Simulation summary

| Crystal | Symmetry | Functional | Result |
|---|---|---|---|
| BaSr3HfSnO7S | C2/m | HSE06 hybrid DFT | calculated minimum direct band gap 4.42 eV |
| Hg3Sb4Te4F28 | #2 | HSE06 hybrid DFT | calculated minimum direct band gap 1.91 eV; calculated energy gap including spin-orbit interaction 0.45 eV |
| Y3V4O12 | #4 | HSE06 hybrid DFT | calculated minimum direct band gap 1.02 eV |
| AgAu2Al3O6 | #12 | HSE06 hybrid DFT | calculated minimum direct band gap 2.83 eV; calculated energy gap including spin-orbit interaction 1.79 eV |
| monticellite (calcium magnesium orthosilicate) | #62 | HSE06 hybrid DFT | calculated minimum direct band gap 6.53 eV |
| Rb3SeS4 | C2 | r2SCAN+rVV10 | calculated minimum direct band gap 1.94 eV |
| Mn3In2Cl8 | R-3m | HSE06 hybrid DFT | calculated minimum direct band gap 3.87 eV |
| Ba4TiTe2O12 | #166 | HSE06 hybrid DFT | calculated minimum direct band gap 4.17 eV; calculated energy gap including spin-orbit interaction 4.17 eV |
| Cd2GeSiP4 | I-4 | HSE06 hybrid DFT | calculated minimum direct band gap 2.09 eV; calculated energy gap including spin-orbit interaction 2.09 eV; D_calc 4.27 g/cm3; energy relative to the most stable decomposition products 0 meV per atom |
| Rb2Sb4O11 | #12 | HSE06 hybrid DFT | calculated minimum direct band gap 3.91 eV |
| Li2MgGeSe4 | #82 | HSE06 hybrid DFT | calculated minimum direct band gap 3.15 eV; calculated energy gap including spin-orbit interaction 2.93 eV |
| Cs7CaTe5F23 | #2 | HSE06 hybrid DFT | calculated minimum direct band gap 2.84 eV |
| NaSi6N4 | #1 | HSE06 hybrid DFT | calculated minimum direct band gap 1.80 eV |
| ZnAl2SiAs4 | P2221 | HSE06 hybrid DFT | calculated minimum direct band gap 1.80 eV; calculated energy gap including spin-orbit interaction 1.70 eV; D_calc 4.16 g/cm3; energy relative to the most stable decomposition products 16 meV per atom |
| Sr5Sn2O9 | #136 | HSE06 hybrid DFT | calculated minimum direct band gap 4.41 eV |
| Ca4N2Se | #227 | HSE06 hybrid DFT | calculated minimum direct band gap 2.53 eV; calculated energy gap including spin-orbit interaction 2.52 eV |